Simulation summary

Task: estimate the transition-state theory on HSE06-D3(BJ)//r²SCAN+rVV10 result for the reaction [C2F3O2]* + MoO2Cl2 → Cl* + [C2F3O2]MoO2Cl at a full inhibitor layer of CF3COOH (bound by CF3COOH + NH2* → C2O2F3* + NH3; 3.4 per nm²), less one molecule per cell, on amorphous Si3N4 surface with 4.3 NH2 nm⁻² and 4.3 NH nm⁻² (1.16 nm² cell, gas at 10 Pa) (remark: not checked against measurements; its edge-sharing tetrahedra may be unusually reactive; one patch of a glass that a learned potential made; the slab has a lower form; with estimated vibrations).
Answer: base-10 logarithm of the unimolecular rate constant from the adsorbed state in s⁻¹ at 400 °C -1.9

Task: estimate the transition-state theory on rev-vdW-DF2//r²SCAN+rVV10 result for the reaction [C6H15O3Si]* + MoO2Cl2 → Cl* + [C6H15O3Si]MoO2Cl* at a full inhibitor layer of trimethoxy(propyl)silane (bound by Si(nPr)(OMe)3 → SiC6H15O3* + ½ H2; 1.9 per nm²) on clean Ru(0001) (1.57 nm² cell, gas at 10 Pa) (remark: not checked against measurements; from a constrained structure, not a true saddle; the adsorbed precursor is ionized, so this holds only at about one per cell; the top may be a constrained point on the way into the layer; with estimated vibrations).
Answer: base-10 logarithm of the unimolecular rate constant from the adsorbed state in s⁻¹ at 400 °C 5.8

Task: estimate the transition-state theory on HSE06-D3(BJ)//r²SCAN+rVV10 result for the reaction SiH4 → SiH3* + H* on amorphous Al2O3 surface with an OH density of 7.2 nm⁻² (1.11 nm² cell, gas at 10 Pa) (remark: r2SCAN+rVV10 missed its lab check on sticking probabilities; includes a surface proton's move; one patch of a glass that a learned potential made; the slab has a lower form; with estimated vibrations).
Answer: base-10 logarithm of the unimolecular rate constant from the adsorbed state in s⁻¹ at 250 °C 1.0

Task: estimate the transition-state theory on ωB97M-V//r²SCAN+rVV10 result for the reaction Ti(NMe2)4 → Ti(NMe2)3* + NMe2* (Ti(NMe2)4 = tetrakis(dimethylamido)titanium) on amorphous HfO2 surface with an OH density of 6.7 nm⁻² (1.19 nm² cell, gas at 10 Pa) (remark: r2SCAN+rVV10 missed its lab check on sticking probabilities; a lower path may exist; includes a rearrangement of the surface; one patch of a glass that a learned potential made; with estimated vibrations).
Answer: base-10 logarithm of the unimolecular rate constant from the adsorbed state in s⁻¹ at 250 °C 3.1

Task: estimate the transition-state theory on HSE06-D3(BJ)//r²SCAN+rVV10 result for the reaction N-H* + Ru(tmm)(CO)3 → N-Ru(CO)3(tmm·H)* (Ru(tmm)(CO)3 = tricarbonyl(trimethylenemethane)ruthenium) on a-Si2N2O (NH2: 1.7 nm⁻², OH: 3.4 nm⁻², NH: 3.4 nm⁻²) (1.18 nm² cell, gas at 10 Pa) (remark: r2SCAN+rVV10 missed its lab check on sticking probabilities; a lower path may exist; its edge-sharing tetrahedra may be unusually reactive; one patch of a glass that a learned potential made; the slab has a lower form; with estimated vibrations).
Answer: base-10 logarithm of the unimolecular rate constant from the adsorbed state in s⁻¹ at 250 °C -2.3

Q: What does transition-state theory on rev-vdW-DF2//r²SCAN+rVV10 give for the reaction MoO2Cl2 → MoO2Cl* + Cl* at a full inhibitor layer of butanal (bound by butanal → C4H7O* + ½ H2; 5.9 per nm²) on clean Mo(110) (1.54 nm² cell, gas at 10 Pa) (remark: not checked against measurements; from a constrained structure, not a true saddle; the adsorbed precursor is ionized, so this holds only at about one per cell; the inhibitors move aside, over an unknown barrier; with estimated vibrations)?
A: The base-10 logarithm of the unimolecular rate constant from the adsorbed state in s⁻¹ at 400 °C is -2.7.

Q: What does transition-state theory on HSE06-D3(BJ)//r²SCAN+rVV10 give for the reaction O-H* + Hf(MeCp)2Me(OMe) → O-Hf(MeCp)2Me* + MeOH (Hf(MeCp)2Me(OMe) = methoxo(methyl)bis(methylcyclopentadienyl)hafnium) at a full inhibitor layer of butylphosphonic acid (bound by BuPO3H2 + OH* → PC4H10O3* + H2O; 3.4 per nm²), less one molecule per cell, on amorphous SiO2 surface with an OH density of 4.1 nm⁻² (1.45 nm² cell, gas at 10 Pa) (remark: not checked against measurements; a spectator ligand has slipped on or left its metal; from a constrained structure, not a true saddle; one patch of a glass that a learned potential made; the slab has a lower form; with estimated vibrations)?
A: The base-10 logarithm of the unimolecular rate constant from the adsorbed state in s⁻¹ at 250 °C is -4.8.

Q: What does transition-state theory on optB88-vdW//r²SCAN+rVV10 give for the reaction [C4H9O3P]H* + Ru(EtCp)2 → [C4H9O3P]Ru(EtCp)* + EtCpH (Ru(EtCp)2 = bis(ethylcyclopentadienyl)ruthenium) at a full inhibitor layer of butylphosphonic acid (bound by BuPO3H2 + H* → PC4H10O3* + H2; 5.1 per nm²) on Si(100) (2×1) reconstructed surface with every dimer atom capped by one H (1.18 nm² cell, gas at 10 Pa) (remark: not checked against measurements; from a constrained structure, not a true saddle; with estimated vibrations)?
A: The base-10 logarithm of the unimolecular rate constant from the adsorbed state in s⁻¹ at 250 °C is -52.9.